At the PBEsol level, In2NdLaO2 (Imma) shows an avg. distance from Nd to its 4 NNs of 2.297 Å.